| formula | symmetry | case | functional | remark | work function φ [eV] |
|---|---|---|---|---|---|
| Heusler NbCo$_{2}$Al | Fm$\bar{3}$m | (110) surface plane, film thickness 8.3 Å | SOGGA | - | 4.48 |
| ordered MoS$_{1.25}$Se$_{0.5}$Te$_{0.25}$ | - | neutral vacancy on the Mo sublattice (VMo) (next to 5 S and 1 Te) in a sheet, calculated in a cell of 36 atoms | LDA | doubtful | 5.16 |
| Y$_{5}$RuCu$_{4}$ | P4/mmm | (101) surface plane, film thickness 10.0 Å | r²SCAN | - | 3.43 |
| RhIn$_{2}$ | Fm$\bar{3}$m | (111) surface plane, film thickness 3.6 Å | LDA+SOC | - | 4.50 |
| WTi$_{3}$O$_{8}$ | Immm | (001) surface plane, film thickness 10.0 Å | HSE06 | - | 4.35 |
| Ti5Fe4Ga | P4/mmm | (101) surface, 11.5 Å film | r2SCAN+rVV10 | - | 3.90 |
| Fe$_{2}$CoAl | F$\bar{4}$3m | (110) surface plane, film thickness 4.0 Å | r²SCAN | - | 4.70 |
| MgZnBi | - | neutral Mg on the Zn site (MgZn) in a sheet, calculated in a cell of 24 atoms | LDA | doubtful | 4.06 |
| Ta$_{3}$MoN$_{4}$ | P2/m | (110) surface plane, film thickness 12.5 Å | HSE06 | - | 4.42 |
| Ir$_{2}$InO$_{6}$ | P$\bar{3}$1m | (11$\bar{2}$0) surface plane, film thickness 7.7 Å | PBEsol | doubtful | 5.70 |
| PdCu2Sn4 | R-3m | (10-11) surface, 7.3 Å film | r²SCAN | - | 4.33 |
| ordered Hf$_{0.25}$Zr$_{0.25}$Ti$_{0.5}$Se$_{2}$ | - | As replacing Se (AsSe) (next to 2 Ti and 1 Zr) in a sheet, 1-in-32 replacement | PBEsol | - | 5.49 |